DFT results

We ran r2SCAN on HSE06 geometries on the H_i–H_i complex in monoclinic zirconia in #14 (charge -1, spin 1/2, about C1 symmetry, nucleus: Zr with 7 O at 2.05 to 2.28 Å, 5.72 Å from the atom with the most spin) (remark: hardly checked against measurements for such a metal; this charge is never the stable one; the orbital term is left out, and may be large; the isotropic part lacks core polarization; in a test radical the isotropic part was over 25% off the all-electron value) and found that its ⁹¹Zr dipolar hyperfine term T (A∥ = a_iso + 2T) is 0.35 MHz.
When Cu_Hf in HZO in #7 (polar orthorhombic phase, Hf and Zr in alternate (001) planes, charge -2, spin 1/2, about C1 symmetry, nucleus: Zr with 7 O at 2.02 to 2.37 Å, 3.62 Å from the atom with the most spin) is calculated with HSE (remark: hardly checked against measurements for such a metal; the isotropic part lacks core polarization), the ⁹¹Zr dipolar hyperfine term T (A∥ = a_iso + 2T) is -0.32 MHz.